We ran LAK on r2SCAN geometries on a Ga atom (bonded to 5 O; 3.82 Å from the defect) at interstitial H (charge +1; as a hydroxyl; nearest metals Ga at 2.3 Å, Zn at 2.4 Å, Zn at 2.5 Å, Ga at 2.6 Å and Zn at 3.2 Å) in melt-quenched amorphous InGaZnO4 (quench rate 3 K/ps) (remark: such values missed their lab check; a learned potential made the glass) and found that its ⁷¹Ga QCC (C_Q) is -6.8 MHz.